Computed values

When Cl_O in the TiN(001)/m-HfO2(010)/TiN(001) stack with 7.5 excess O per nm² (N = 9.4×10¹³ cm⁻², m-HfO2 site coordinated to 3 Hf, 9.6 Å from the electrode's outermost plane at interface 1) is calculated with r2SCAN (remark: one site in one model), the charge state at the electrode's Fermi level is 1 e, the number of Bader electrons that the electrode gains from the defect is 0.34, the Bader charge of the Cl atom is -0.68 e and the length of the Cl atom's shortest bond, to Hf is 2.38 Å.